First-principles data

1. titanium disilicide (Cmcm), decohesion between adjacent (100) planes, C49 structure (a < c < b), atoms of the cut plane divided between the halves, one face ending in 1 Ti and 1 Si per cell, the other in 1 Ti and 3 Si per cell: r²SCAN (remark: r2SCAN probably overstates the clean faces' magnetism; this cut was chosen for its relaxed work, and a flat one may break fewer bonds) largest site magnetic moment with the two halves pulled rigidly apart by 1.9 Å 0.44 μ_B, largest site magnetic moment with the two halves pulled rigidly apart by 2.6 Å 0.65 μ_B, largest site magnetic moment with the two halves pulled rigidly apart by 3.6 Å 0.65 μ_B, largest local moment μ_max in the unrelaxed, widely separated halves 0.64 μ_B
2. MoP (P-6m2), free-standing 1.13 nm thick (11-20) film, 7 atomic layers, with 5.6 Cl atoms/nm² adsorbed in an ordered layer on the top face: PBEsol on rescaled r²SCAN geometries (remark: functionals differ widely on its moments) largest local magnetic moment on any atom 0.06 μ_B, lowest site magnetic moment (largest moment taken as positive) 0.00 μ_B, signed sum of atomic magnetic moments in the 15-atom cell 0.09 μ_B
3. TaAs (I41md), free-standing 1.86 nm diameter [100] nanowire, 54 atoms per repeat, as Ta27As27: r²SCAN (remark: partly reconstructed from the ideal cut; magnetic here, unlike the bulk, perhaps spuriously) largest local magnetic moment on any atom 0.56 μ_B, lowest site magnetic moment (largest moment taken as positive) -0.32 μ_B, signed sum of atomic magnetic moments in the 54-atom cell 1.29 μ_B
4. hafnium nitride (Fm-3m), unsupported nanowire of diameter 0.8 nm with its axis along [110], made, modeled as a periodic Hf7N7 cell of 14 atoms: PBEsol on rescaled r²SCAN geometries largest local magnetic moment on any atom 0.22 μ_B, lowest site magnetic moment (largest moment taken as positive) 0.00 μ_B, signed sum of atomic magnetic moments in the 14-atom cell 0.47 μ_B
5. Al3Hf (I4/mmm), unsupported nanowire of diameter 0.63 nm with its axis along [001], made, D022, Al12Hf4 per repeat unit, i.e. 16 atoms: RPBE on rescaled r²SCAN geometries (remark: partly reconstructed from the ideal cut) largest local magnetic moment on any atom 0.28 μ_B, lowest site magnetic moment (largest moment taken as positive) 0.00 μ_B, signed sum of atomic magnetic moments in the 16-atom cell 1.01 μ_B
6. indium antimonide (F-43m), decohesion between adjacent (111) planes, cleaved between atomic layers 2.84 Å apart, one surface In-terminated and the other Sb-terminated: r²SCAN largest site magnetic moment with the two halves pulled rigidly apart by 1.9 Å 0.12 μ_B, largest site magnetic moment with the two halves pulled rigidly apart by 2.6 Å 0.17 μ_B, largest site magnetic moment with the two halves pulled rigidly apart by 3.6 Å 0.18 μ_B
7. Zr (P63/mmc), cleavage on the (10-10) plane, cut between atomic planes 1.87 Å apart: r²SCAN (remark: r2SCAN probably overstates the clean faces' magnetism) largest site magnetic moment with the two halves pulled rigidly apart by 3.6 Å 0.17 μ_B, largest local moment μ_max in the unrelaxed, widely separated halves 0.18 μ_B
8. nickel (Fm-3m), freestanding 0.4 nm (111) film, 2-layer slab: r²SCAN on rescaled PBEsol geometries largest local magnetic moment on any atom 0.84 μ_B, signed sum of atomic magnetic moments in the 2-atom cell 1.68 μ_B